Calculated properties

formula  symmetry  case  method  calculated VBM–CBM gap [eV]  measured
KAgPtF6  P312  -  DD-PBE0  6.86  -
ScAlN2  P3m1  -2.25% [11-20] uniaxial strain  GW (G₀W₀@r2SCAN)  4.46  -
BiNbO4  P2/c  -  GW (G₀W₀@r2SCAN)  3.19  BiNbO4 (phase not stated): band gap 2.6 eV
VZrCrRu  P4mm  -  OFR2  0.00  -
HfSc3Co2  Fmm2  -  DFT-PBEsol  0.00  -
Cs2NaIrCl6  P-3m1  -  DFT-r2SCAN  2.41  -
ScTaP  P4/nmm  -  rVV10  0.00  -
B3N2As  P3m1  under 8 GPa  DFT-HSE06  0.00  -
GeS2  I-42d  +1.5% isotropic strain within the (001) plane  DFT-HSE06  3.81  unstrained GeS2 (amorphous): optical gap 3.07 eV (298 K, Tauc gap)
Cd6SeS3Te2  C2  -  DFT-HSE06  1.39  -
CsAlS2  C2/c  -  DD-r2SCANH+SOC  5.89  -
TaRuCo  P63/mmc  +1.5% uniaxial strain along [0001]  DFT-HSE06  0.00  -
HfZr3V4Ge4  I4mm  -  r2SCAN+D3(BJ)-ATM  0.00  -
Zn3S2Te  P3m1  -  LDA+SOC  0.00  -
antifluorite Sr2Si  -  (001)-plane biaxial strain: +1.6%, cell clamped out of plane  HSEsol  0.73  -
Mo2Nb2CN3  Pmm2  constrained to the Ta2Nb2CN3 lattice  DFT-r2SCAN  0.00  -
Ni2CuAl  Fm-3m  -  DFT-HSE06  0.00  -
Hf2TiGeC4  P3m1  on the lattice of Hf2TiSiC4  B3LYP  2.18  -
Hf3TiPd2  P4mm  (001)-plane biaxial strain: -2.4%, cell clamped out of plane  DFT-HSE06  0.00  -
InP3Sb4  Cm  constrained to the InB3Sb4 lattice  AM05  0.00  -
NaLiIn2Se4  I-4  constrained to the NaLiGa2Se4 lattice  SCAN  2.16  -
CdPb3S3Se  R3m  on the lattice of MgPb3S3Se  r2SCAN+rVV10+SOC  0.22  -
CaAg2O4  I41/a  -  DFT-HSE06  2.46  -
HfNi5  Cmmm  -1.5% biaxial strain in the (100) plane  TASK  0.00  -